| Crystal | Space group | System | Theory | Remark | Result |
|---|---|---|---|---|---|
| the reaction Al(CH3CH(CH2)CH3)2F* → Al(CH3CH(CH2)CH3)2* + F* on Al-terminated Ni2Al3(10-11) | - | - | optB88-vdW//rev-vdW-DF2 | the same calculation in rev-vdW-DF2 missed its lab check | forward activation barrier from the adsorbed reactant 0.64 eV; transition-state energy relative to the gas-phase reactant -1.68 eV |
| SiO2 on GaN(1-100) | - | Ga atom (bonded to 3 N at 1.97 to 2.07 Å and 1 Ga at 2.65 Å; 1.9 Å from the defect's centre; 4.5 Å into the GaN from the interface) (the lower in binding energy of 2 such) at an N vacancy (charge -1; 3.4 Å into the GaN from the interface) in a stack | DFT-HSE06 | one small model of the interface | ground-state IAO charge of Ga 0.54 e |
| O-deficient, Be-doped monoclinic Hf$_{0.5}$Zr$_{0.5}$O$_{2}$ (P21/c), 3.12% of cation sites holding Be and 1.56% of O sites empty for charge neutrality | - | clamped to the polar phase's (111) plane at +2% biaxial strain, in its own lowest orientation, one quasi-random Zr16Hf15BeO63 cell | HSE06 on r2SCAN+rVV10 geometries | not checked against measurements | relative energy (polar Pca2_1 film = 0) -18.6 meV per formula unit |
| anatase (titania) | - | chromium at the titanium position, net spin 2 μB at charge 0 and 3 μB at charge -1 | HISS | such values missed their lab check | classical (Franck-Condon) emission energy for radiative electron capture at charge 0 1.20 eV; Franck-Condon photoionization energy for electron release from charge -1 3.62 eV |
| one Co atom on free-standing monolayer 1T-PtS2 with two S vacancies, one in each face and as close as they can be | - | - | RPBE on r2SCAN+rVV10 geometries | the same calculation in r2SCAN+rVV10 missed its lab check; the empty opening is metastable | transition-state energy for passing through the sheet, relative to an adatom on the pristine sheet -0.91 eV |
| wurtzite GaN | P63mc | F on N's site next to a vacancy of Ga, in its lowest form at each charge | DFT-HSE06 | the spin is unsure; not checked against measurements | trace of the relaxation volume tensor for q = +1, E$_{F}$ at the VBM 5.9 Å³; relaxation volume in charge state +1 with the Fermi level at the conduction band minimum 12.0 Å³; change in formation energy per unit tensile biaxial strain in the (001) plane for charge state +1 with the Fermi level at the valence band maximum -148 meV/%; rate of change of the formation energy with uniaxial-stress tensile strain along [100], q = +1, Fermi energy at the valence band edge, lowest value over orientations -58 meV/%; max. dE_f/dε over orientations (uniaxial stress ∥ [100], tensile ε > 0, q = +1, E$_{F}$ = E$_{VBM}$) -34 meV/% |
| amorphous Hf$_{2}$Si$_{2}$O$_{5}$N$_{2}$ network | - | one H2O molecule, at one cell's bottleneck, centred 1.69 Å from the nearest atom of the undisturbed glass, closest contact H to O 1.40 Å | transition-state theory on r2SCAN+rVV10 | not checked against measurements; a learned potential made the glass; bonds of the glass change; for the intact gas, which may also react with the glass; the gas reacts beyond the saddle; a lower path may be missing; uncertain by an order of magnitude or more; a real film may be far more permeable | base-10 logarithm of the gas permeability of that cell in mol/(m·s·Pa) at 200 °C in the dilute limit -46.3; base-10 logarithm of the gas permeability of that cell in mol/(m·s·Pa) at 400 °C in the dilute limit -37.5; base-10 logarithm of the gas permeability of that cell in mol/(m·s·Pa) at 900 °C in the dilute limit -28.6 |
| a-InGaZnO$_{4}$ functionalized with OH at 6.9 groups/nm² | - | surface O atom (bonded to Ga and In, and to Al of the adsorbate; 1.2 Å below the adsorbate-free surface's top heavy atom) beside the adsorbed product of the step O-AlEt2* + H2O → O-AlEt(OH)* + C2H6 (earlier: AlEt3 monomer binds at O-H and loses Et as C2H6), coverage 0.86 per nm² | r2SCAN ΔSCF on r2SCAN+rVV10 geometries | its lab check passed, but had no case like this; one small patch, and a learned potential made the glass; the surface is metastable, as it has a lower form; the product may have lower forms | binding energy E$_{b}$ of the oxygen 1s level with respect to the vacuum level of the surface without adsorbates (calibrated to one measured line) 535.37 eV; O 1s relative binding energy (substrate line set to zero) 0.82 eV; initial-state O 1s chemical shift referenced to the substrate signal 0.10 eV; O 1s XPS shift due to final-state effects, measured from the substrate's own peak 0.72 eV |
| β-Si3N4(0001) with 6.0 NH2 and 6.0 NH per nm² | - | band of the N-H stretch of weakly hydrogen-bonded NH bonded to Hf and Si (one mode per cell) at the reacting site after the step N-Hf(NH2)(NEtMe)2* + NH3 → N-Hf(NH2)2(NEtMe)* + HNEtMe (earlier: Hf(NEtMe)4 binds at N-H and loses NEtMe as HNEtMe, then NH3 replaces the grafted group's NEtMe with NH2, releasing HNEtMe), 1.5 nm² cell | r2SCAN+rVV10 | the product may have lower forms | average bond length for the stretching mode 1.014 Å; interatomic force constant along the bond axis, from the Cartesian Hessian 41.4 eV/Å²; H···N hydrogen bond distance 2.49 Å |
| nickel monosilicide (NiSi) | Pnma | freestanding 3 nm (010) film, 18 atomic layers, with 3.5 H atoms/nm² adsorbed in an ordered layer on the top face, 300 K, current along [001] | PBEsol on rescaled r2SCAN geometries | not checked against measurements | G$_{ball}$/W (ΔE$_{F}$ = -0.2 eV) 13.5 G₀/nm; G$_{ball}$/W (ΔE$_{F}$ = -0.1 eV) 14.1 G₀/nm; G$_{ball}$/W (ΔE$_{F}$ = +0.1 eV) 13.7 G₀/nm; G$_{ball}$/W (ΔE$_{F}$ = +0.2 eV) 14.2 G₀/nm |
| α-cristobalite SiO$_{2}$(101) slab with 4.9 single Si–OH groups per square nanometer of surface | - | reaction O-Si(SiCl3)Cl2* + iPrOH → O-Si(SiCl3)Cl(OiPr)* + HCl (co-reactant's ligand exchange; following O-H* + Si2Cl6 → O-Si(SiCl3)Cl2* + HCl; the grafted Si is bonded to one O of the surface; SiCl3 = trichlorosilyl), 1.63 nm² cell | transition-state theory on HSE06-D3(BJ)//r2SCAN+rVV10 with a ωB97M-V cluster correction | r2SCAN+rVV10 missed its lab check on barriers; a higher saddle may lie on the way | log10 of the first-order rate constant in s⁻¹ for barrier crossing from the adsorbed state at 300 °C 6.1; log10 of the first-order rate constant in s⁻¹ for barrier crossing from the adsorbed state at 400 °C 6.9 |
| reaction of the OH⁻ anion with In(OH)$_{2}$(H$_{2}$O)–PH$_{2}$ (model compound for InP) that cleaves the In–P linkage in water | - | no further explicit waters, etchant at 1 mol/L, hydrolysis | PBE0-D3(BJ)/SMD//B3LYP-D4 | this method missed its lab check; the change with temperature is unreliable; the metal has fewer neighbors than in many solids, so may react far more easily than its film; the metal may hold too few waters; with so few waters the barrier may be far off; ωB97M-V's barriers on metals are below measured ones | log10 k (Eyring, per bond, k in s⁻¹, 80 °C, 1 M etchant) -2.6 |